compound & case & method & remark & adsorption energy before reaction, E(adsorbed) − E(separated) [eV] & reaction energy from separated reactants to separated products [eV] & energy of reaction from isolated reactants to adsorbed products, before any product desorbs [eV] & desorption energy of the gaseous product [eV] \\
\hline
H-covered Si(001)-2×1, strained by −1.5% in its plane & reaction SiH4(g) + H* → SiH3* + H2(g) (exchange with a surface group; the molecule's Si atom gives one of its own H atoms to the leaving group, and takes the surface's) at a surface Si atom, 2.29 nm² cell & r2SCAN+rVV10 & not checked against measurements & -0.18 & -0.16 & -0.19 & 0.03 \\